First-principles data

* Ca4Cu3Ag3Ga2 in R-3m, 1 + 1 superlattice: PET-OMat-S (machine-learned potential) bulk modulus B0 57 GPa
* MnFeCo2Si2 in P2_1/c, no. 14, periodic 2/2 multilayer: PET-OMat-S (machine-learned potential) bulk modulus B0 170 GPa
* MoCo3Ni4 in I4/mmm, no. 139: EAM (force field) bulk modulus B0 162 GPa
* Mn2CoIrPt4 in P4/mmm, no. 123, periodic 1/1 multilayer: DFT (PBEsol) bulk modulus B0 243 GPa
* LaScPd2InGa in P2/m, no. 10, periodic 1/1 multilayer: PET-OMAD-S (machine-learned potential) bulk modulus B0 84 GPa
* Ti6SnGeN2 in Amm2, 1 + 1 superlattice: DFT (PBEsol) bulk modulus B0 163 GPa
* Ta2Ti2WRu3 in P4mm, no. 99, periodic 2/2 multilayer: DFT (PBEsol) bulk modulus B0 244 GPa
* HfTiGe in P4/mbm, 1 + 1 superlattice: PET-OMat-S (machine-learned potential) bulk modulus B0 130 GPa